Computed values

Crystal & Case & Theory & Remark & Result \\
\hline
aqueous-phase oxidation of Si(GeH$_3$)(OH)$_2$-GeH$_3$ (a model cluster for SiGe) with H$_2$O$_2$ at the Si-Ge bond & 6 extra explicit H2O, [etchant] = 1 M, multistep oxidation pathway & PBE0-D3(BJ)/SMD//B3LYP-D4 & this method missed its lab check; ωB97M-V's barriers for Ge and SiGe are far above those from measured etch rates & Gibbs energy of activation at 25 °C taken as the largest increase from the reactants or any preceding minimum 67.5 kJ mol⁻¹; log10(k$_{Eyring}$/s⁻¹) per bond at 25 °C with 1 mol/L etchant 1.0 \\
HF-mediated Sc–N bond scission in the ScN model cluster Sc(OH)F(H$_2$O)-NHSc(OH)$_2$(H$_2$O) in water & 3 additional explicit water molecules, 1 M etchant, pathway in which the metal first binds the incoming group & PBE0-D3(BJ)/SMD//B3LYP-D4 & this method missed its lab check; the metal has fewer neighbors than in many solids, so may react far more easily than its film; the metal may hold too few waters; ωB97M-V's barriers on metals are below measured ones; forms with a further bridge, which can be much lower, were left out & Gibbs energy of activation at 25 °C taken as the largest increase from the reactants or any preceding minimum 44.3 kJ mol⁻¹; log10(k$_{Eyring}$/s⁻¹) per bond at 25 °C with 1 mol/L etchant 5.0 \\
Ge–F bond cleavage in Ge(OH)$_3$-F by HF in aqueous solution & 3 added explicit waters, c(etchant) = 1 mol/L, along the associative path & r2SCAN-D4/SMD//B3LYP-D4 & this method missed its lab check & Gibbs energy of activation at 25 °C taken as the largest increase from the reactants or any preceding minimum 27.0 kJ mol⁻¹; log10(k$_{Eyring}$/s⁻¹) per bond at 25 °C with 1 mol/L etchant 8.1 \\
aqueous reaction of HF with GeF$_3$-NH$_2$ (a model cluster for the oxidised surface of germanium nitride) that breaks the Ge–N bond & microsolvated by 3 extra waters, 1 mol/L etchant, associative route, not the most favorable path found & ωB97M-V/C-PCM//B3LYP-D4 & this method missed its lab check & Gibbs energy of activation at 25 °C taken as the largest increase from the reactants or any preceding minimum 96.2 kJ mol⁻¹ \\
reaction of F⁻ and NH$_4$⁺ with GeH(GeH$_3$)(OH)-GeH$_3$ in water breaking the Ge-Ge bond (cluster model of Ge) & reactants plus 3 explicit H2O, preformed etchant complex conc. 1 M, direct non-adduct route & ωB97M-V/C-PCM//B3LYP-D4 & this method missed its lab check; ωB97M-V's barriers for Ge and SiGe are far above those from measured etch rates & Gibbs energy of activation at 25 °C taken as the largest increase from the reactants or any preceding minimum 127.3 kJ mol⁻¹; log10 of the Eyring rate constant per bond (s⁻¹) at 25 °C and 1 M preassociated etchant -9.5 \\
the aqueous cleavage of the Hf-N bond of HfF3-NHHf(OH)3 (a cluster model of the oxidised surface of a nitride of Hf) by acid hydrolysis with H3O⁺ & 3 further explicit waters, etchant at 1 mol/L, hydrolysis & r2SCAN-D4/SMD//B3LYP-D4 & this method missed its lab check; the metal has fewer neighbors than in many solids, so may react far more easily than its film; the metal may hold too few waters; ωB97M-V's barriers on metals are below measured ones; forms with a further bridge, which can be much lower, were left out & Gibbs energy of activation at 25 °C taken as the largest increase from the reactants or any preceding minimum 70.2 kJ mol⁻¹; log10(k$_{Eyring}$/s⁻¹) per bond at 25 °C with 1 mol/L etchant 0.5 \\
SiF$_3$-NHSiH$_3$ + H$_3$PO$_4$ reaction in water (Si–N bond breaking, silicon nitride cluster model) & microsolvated by 4 extra waters, 1 mol/L etchant, associative route, not the most favorable path found & ωB97M-V/SMD//B3LYP-D4 & this method missed its lab check; rough, as a constrained structure stands in for a saddle; ωB97M-V's Si-N barriers are far below those from measured etch rates & Gibbs energy of activation at 25 °C taken as the largest increase from the reactants or any preceding minimum 57.9 kJ mol⁻¹ \\
HF-mediated Si–Ge bond scission in the SiGe model cluster SiF$_3$-Ge(GeH$_3$)$_3$ in water & 3 added explicit waters, c(etchant) = 1 mol/L, along the associative path & PBE0-D3(BJ)/SMD//B3LYP-D4 & this method missed its lab check; B3LYP-D4 and ωB97M-V disagree, so the saddle may be misplaced; a lower path may exist; ωB97M-V's barriers for Ge and SiGe are far above those from measured etch rates & Gibbs energy of activation at 25 °C taken as the largest increase from the reactants or any preceding minimum 75.8 kJ mol⁻¹; log10(k$_{Eyring}$/s⁻¹) per bond at 25 °C with 1 mol/L etchant -0.5 \\
aqueous GeH$_3$-SiH$_3$ + HF + H$_3$O⁺ reaction (Ge–Si cleavage, SiGe cluster model) & 3 further explicit waters, etchant at 1 mol/L, its parts already together, an alternative to the lowest path found, dissociative path & ωB97M-V/SMD//B3LYP-D4 & this method missed its lab check; rough, as a constrained structure stands in for a saddle; ωB97M-V's barriers for Ge and SiGe are far above those from measured etch rates & Gibbs energy of activation at 25 °C taken as the largest increase from the reactants or any preceding minimum 193.2 kJ mol⁻¹ \\
H$_3$PO$_4$-mediated Si–O bond scission in the SiO$_2$ model cluster Si(OH)$_3$-OSi(OH)$_3$ in water & microsolvated by 4 extra waters, 1 mol/L etchant, associative route, not the most favorable path found & ωB97M-V/C-PCM//B3LYP-D4 & this method missed its lab check & Gibbs energy of activation at 25 °C taken as the largest increase from the reactants or any preceding minimum 76.9 kJ mol⁻¹ \\
the aqueous cleavage of the Ga-N bond of Ga(OH)F(H2O)-NHGa(OH)2(H2O) (a cluster model of GaN) by HF2⁻ & 3 further explicit waters, etchant at 1 mol/L, an alternative to the lowest path found, a path on which the metal first binds the new group & LC-ωPBE-D3(BJ)/SMD//B3LYP-D4 & this method missed its lab check; the metal has fewer neighbors than in many solids, so may react far more easily than its film; the metal may hold too few waters; ωB97M-V's barriers on metals are below measured ones; forms with a further bridge, which can be much lower, were left out & Gibbs energy of activation at 25 °C taken as the largest increase from the reactants or any preceding minimum 67.0 kJ mol⁻¹ \\
neutral hydrolysis in water of the Zr–O bond in the Zr silicate cluster model Zr(OSiH$_3$)$_2$(OH)–OSiH$_3$ & microsolvated by 3 additional waters, hydrolysis in pure water & LC-ωPBE-D3(BJ)/SMD//B3LYP-D4 & this method missed its lab check; the metal has fewer neighbors than in many solids, so may react far more easily than its film; the metal may hold too few waters; ωB97M-V's barriers on metals are below measured ones; forms with a further bridge, which can be much lower, were left out & Gibbs energy of activation at 25 °C taken as the largest increase from the reactants or any preceding minimum 47.6 kJ mol⁻¹; log10(k$_{Eyring}$/s⁻¹) per bond at 25 °C in pure water 4.5 \\
Ta$_2$O$_5$ etching by aqueous HF$_2$⁻ plus NH$_4$⁺ (cluster TaO(OH)$_2$-OTaO(OH)$_2$, Ta-O bond broken) & via initial addition of the incoming ligand to the metal, 1 M etchant as a preformed complex, 3 added explicit waters & LC-ωPBE-D3(BJ)/SMD//B3LYP-D4 & this method missed its lab check; rough, as its top isn't a saddle; the metal has fewer neighbors than in many solids, so may react far more easily than its film; the metal may hold too few waters; ωB97M-V's barriers on metals are below measured ones; forms with a further bridge, which can be much lower, were left out & Gibbs energy of activation at 25 °C taken as the largest increase from the reactants or any preceding minimum 62.6 kJ mol⁻¹; log10 of the Eyring rate constant per bond (s⁻¹) at 25 °C and 1 M preassociated etchant 1.8 \\
NH$_3$-facilitated reaction of water with GeH$_3$-H that breaks the Ge–H bond in aqueous solution & extra explicit H2O: 3, etchant: 1 mol/L, pathway: direct, no adduct & DLPNO-CCSD(T)/CBS//B3LYP-D4 plus ωB97M-V/SMD solvation & this method missed its lab check; ωB97M-V's barriers for Ge and SiGe are far above those from measured etch rates & Gibbs energy of activation at 25 °C taken as the largest increase from the reactants or any preceding minimum 165.1 kJ mol⁻¹; log10(k$_{Eyring}$/s⁻¹) per bond at 25 °C with 1 mol/L etchant -16.1 \\
HCl-mediated Al–O bond scission in the Al$_2$O$_3$ model cluster Al(OH)$_2$(H$_2$O)-OAl(OH)$_2$(H$_2$O) in water & via initial addition of the incoming ligand to the metal, 1 M etchant as a preformed complex, 3 added explicit waters & LC-ωPBE-D3(BJ)/SMD//B3LYP-D4 & this method missed its lab check; the vibrations don't confirm a saddle; the metal has fewer neighbors than in many solids, so may react far more easily than its film; the metal may hold too few waters; ωB97M-V's barriers on metals are below measured ones; forms with a further bridge, which can be much lower, were left out & Gibbs energy of activation at 25 °C taken as the largest increase from the reactants or any preceding minimum 51.3 kJ mol⁻¹; log10 of the Eyring rate constant per bond (s⁻¹) at 25 °C and 1 M preassociated etchant 3.8 \\
H$_3$PO$_4$-mediated aqueous cleavage of the Si-O bond of Si(OH)$_2$-O in a Si(OH)$_2$O(SiH$_2$O)$_4$ ring cluster for SiO$_2$, with H$_3$O⁺ & 3 extra explicit H2O, [preassociated etchant] = 1 M, associative alternative to the lowest-energy path found & ωB97M-V/C-PCM//B3LYP-D4 & this method missed its lab check; the vibrations don't confirm a saddle & Gibbs energy of activation at 25 °C taken as the largest increase from the reactants or any preceding minimum 84.4 kJ mol⁻¹ \\
the aqueous cleavage of the Ti-O bond of Ti(OH)3-OSi(OH)3 (a cluster model of a silicate of Ti) by HF & 3 further explicit waters, etchant at 1 mol/L, a path on which the metal first binds the new group & ωB97M-V/C-PCM//B3LYP-D4 & this method missed its lab check; the metal has fewer neighbors than in many solids, so may react far more easily than its film; the metal may hold too few waters; ωB97M-V's barriers on metals are below measured ones; forms with a further bridge, which can be much lower, were left out & Gibbs energy of activation at 25 °C taken as the largest increase from the reactants or any preceding minimum 56.7 kJ mol⁻¹; log10(k$_{Eyring}$/s⁻¹) per bond at 25 °C with 1 mol/L etchant 2.9 \\
the aqueous cleavage of the Ge-O bond of Ge(OH)3-OGe(OH)3 (a cluster model of GeO2) by H3PO4 & 2 further explicit waters, etchant at 1 mol/L, associative path & ωB97M-V/C-PCM//B3LYP-D4 & this method missed its lab check & Gibbs energy of activation at 25 °C taken as the largest increase from the reactants or any preceding minimum 33.1 kJ mol⁻¹; log10(k$_{Eyring}$/s⁻¹) per bond at 25 °C with 1 mol/L etchant 7.0 \\
acid hydrolysis of the Si–N bond in the silicon nitride cluster model Si(NH$_2$)$_3$-NH$_2$ by H$_3$O⁺ in aqueous solution & 6 added explicit waters, c(etchant) = 1 mol/L, along the associative path & PBE0-D3(BJ)/SMD//B3LYP-D4 & this method missed its lab check; ωB97M-V's Si-N barriers are far below those from measured etch rates & ΔG‡(25 °C, largest rise from reactants or any earlier minimum, incl. off-path) 40.1 kJ mol⁻¹; log10(k$_{Eyring}$/s⁻¹) per bond at 25 °C with 1 mol/L etchant 5.8 \\
the aqueous cleavage of the Si-Si bond of SiH(SiH3)2-SiH3 (a cluster model of silicon) by water & 1 further explicit water, in pure water, direct path with no adduct & ωB97M-V/SMD//B3LYP-D4 & this method missed its lab check; a structure keeps a stray imaginary mode & Gibbs energy of activation at 25 °C taken as the largest increase from the reactants or any preceding minimum 163.0 kJ mol⁻¹; log10(k$_{Eyring}$/s⁻¹) per bond at 25 °C in pure water -15.8 \\
reaction of the HF$_2$⁻ anion with SiF$_3$–N(CH$_3$)SiH$_3$ (model compound for SiCN) that cleaves the Si–N linkage in water & 3 added explicit waters, c(etchant) = 1 mol/L, along the associative path & r2SCAN-D4/SMD//B3LYP-D4 & this method missed its lab check; ωB97M-V's Si-N barriers are far below those from measured etch rates & Gibbs energy of activation at 25 °C taken as the largest increase from the reactants or any preceding minimum 27.8 kJ mol⁻¹; log10(k$_{Eyring}$/s⁻¹) per bond at 25 °C with 1 mol/L etchant 7.9 \\
Si-O bond rupture in the Si(CH$_2$OH)(OH)$_2$-OSiH$_3$ model cluster by H$_3$PO$_4$-assisted water attack in aqueous solution, representing a low-k film or a silane monolayer & 3 added explicit waters, c(etchant) = 1 mol/L, along the associative path & PBE0-D3(BJ)/SMD//B3LYP-D4 & this method missed its lab check & Gibbs energy of activation at 25 °C taken as the largest increase from the reactants or any preceding minimum 68.6 kJ mol⁻¹; log10(k$_{Eyring}$/s⁻¹) per bond at 25 °C with 1 mol/L etchant 0.8 \\
aqueous cleavage of the Si-N bond of Si(SiH3)3-NHSiH3 (a cluster model of silicon-rich nitride) by water & model with 3 extra explicit waters, reacting associatively in pure water & PBE0-D3(BJ)/SMD//B3LYP-D4 & this method missed its lab check; ωB97M-V's Si-N barriers are far below those from measured etch rates & Gibbs energy of activation at 25 °C taken as the largest increase from the reactants or any preceding minimum 95.0 kJ mol⁻¹; log10(k$_{Eyring}$/s⁻¹) per bond at 25 °C in pure water -3.9 \\
H$_3$PO$_4$-mediated Hf–O bond scission in the HfO$_2$ model cluster Hf(OH)$_3$-OHf(OH)$_3$ in water & no extra explicit H2O, [etchant] = 1 M, pathway where the new group coordinates to the metal first & LC-ωPBE-D3(BJ)/SMD//B3LYP-D4 & this method missed its lab check; the metal has fewer neighbors than in many solids, so may react far more easily than its film; the metal may hold too few waters; ωB97M-V's barriers on metals are below measured ones; forms with a further bridge, which can be much lower, were left out & ΔG‡(25 °C, largest rise from reactants or any earlier minimum, incl. off-path) 63.4 kJ mol⁻¹; log10(k$_{Eyring}$/s⁻¹) per bond at 25 °C with 1 mol/L etchant 1.7 \\
aqueous oxidation of the Si-Sb bond of SiH2(OH)-SbH2 (a cluster model of antimony-doped silicon) by H2O2 with F⁻ & 3 additional explicit waters, 1 M preassociated etchant, alternative (not the lowest) path, multistep oxidation & r2SCAN-D4/SMD//B3LYP-D4 & this method missed its lab check; a structure keeps a stray imaginary mode & Gibbs energy of activation at 25 °C taken as the largest increase from the reactants or any preceding minimum 46.7 kJ mol⁻¹ \\
Sn–O bond cleavage in Sn(CH$_3$)(OH)$_2$-OSn(OH)$_2$CH$_3$ (tin-oxo photoresist cluster model) by HF in aqueous solution & +3 explicit H₂O, c(etchant) = 1 mol/L, metal first coordinates the entering group, alternative to the most favorable path found & ωB97M-V/SMD//B3LYP-D4 & this method missed its lab check; the metal has fewer neighbors than in many solids, so may react far more easily than its film; the metal may hold too few waters; ωB97M-V's barriers on metals are below measured ones; forms with a further bridge, which can be much lower, were left out & Gibbs energy of activation at 25 °C taken as the largest increase from the reactants or any preceding minimum 37.7 kJ mol⁻¹ \\
aqueous SiF$_3$-N(CH$_3$)SiH$_3$ + HF + H$_3$O⁺ reaction (Si–N cleavage, SiCN cluster model) & with 3 extra water molecules treated explicitly, 1 mol L⁻¹ preassembled etchant, via an associative pathway & ωB97M-V/C-PCM//B3LYP-D4 & this method missed its lab check; rough, as its top isn't a saddle; ωB97M-V's Si-N barriers are far below those from measured etch rates & ΔG‡(25 °C, largest rise from reactants or any earlier minimum, incl. off-path) 62.8 kJ mol⁻¹; log10 of the Eyring rate constant per bond (s⁻¹) at 25 °C and 1 M preassociated etchant 1.8 \\
cleavage of the Si-C bond in SiF$_3$-CH$_2$Cl by aqueous OH⁻, a cluster model for as-deposited and plasma-treated low-k dielectrics & 3 added explicit waters, c(etchant) = 1 mol/L, along the associative path & PBE0-D3(BJ)/SMD//B3LYP-D4 & this method missed its lab check & Gibbs energy of activation at 25 °C taken as the largest increase from the reactants or any preceding minimum 123.9 kJ mol⁻¹; log10(k$_{Eyring}$/s⁻¹) per bond at 25 °C with 1 mol/L etchant -8.9 \\
aqueous reaction Si(OH)$_2$F-NHSiH$_3$ + H$_2$F$_3$⁻ (Si–N scission, SiN_x cluster model) & 3 added explicit waters, c(etchant) = 1 mol/L, along the associative path & LC-ωPBE-D3(BJ)/SMD//B3LYP-D4 & this method missed its lab check; ωB97M-V's Si-N barriers are far below those from measured etch rates & Gibbs energy of activation at 25 °C taken as the largest increase from the reactants or any preceding minimum 51.7 kJ mol⁻¹; log10(k$_{Eyring}$/s⁻¹) per bond at 25 °C with 1 mol/L etchant 3.7 \\
W–O bond cleavage in WO$_2$(OH)-OWO$_2$OH (a cluster model of WO$_3$) by aqueous NH$_2$OH attacking through its O atom & 3 additional explicit water molecules, 1 M etchant, pathway in which the metal first binds the incoming group & r2SCAN-D4/SMD//B3LYP-D4 & this method missed its lab check; the metal has fewer neighbors than in many solids, so may react far more easily than its film; the metal may hold too few waters; ωB97M-V's barriers on metals are below measured ones; forms with a further bridge, which can be much lower, were left out & Gibbs energy of activation at 25 °C taken as the largest increase from the reactants or any preceding minimum 39.4 kJ mol⁻¹; log10(k$_{Eyring}$/s⁻¹) per bond at 25 °C with 1 mol/L etchant 5.9 \\
the aqueous cleavage of the Si-Sb bond of SiH2(OH)-SbH2 (a cluster model of antimony-doped silicon) by acid hydrolysis with H3O⁺ & 3 further explicit waters, etchant at 1 mol/L, associative path & LC-ωPBE-D3(BJ)/SMD//B3LYP-D4 & this method missed its lab check; probably too high, as the hydronium must stay beside the bond & Gibbs energy of activation at 25 °C taken as the largest increase from the reactants or any preceding minimum 99.3 kJ mol⁻¹; log10(k$_{Eyring}$/s⁻¹) per bond at 25 °C with 1 mol/L etchant -4.6 \\
aqueous Ti(OH)$_3$-OTi(OH)$_3$ + HF + H$_3$O⁺ reaction (Ti–O cleavage, TiO$_2$ cluster model) & via initial addition of the incoming ligand to the metal, 1 M etchant as a preformed complex, 3 added explicit waters & LC-ωPBE-D3(BJ)/SMD//B3LYP-D4 & this method missed its lab check; rough, as its top isn't a saddle; the metal has fewer neighbors than in many solids, so may react far more easily than its film; the metal may hold too few waters; ωB97M-V's barriers on metals are below measured ones; forms with a further bridge, which can be much lower, were left out & Gibbs energy of activation at 25 °C taken as the largest increase from the reactants or any preceding minimum 42.1 kJ mol⁻¹; log10 of the Eyring rate constant per bond (s⁻¹) at 25 °C and 1 M preassociated etchant 5.4 \\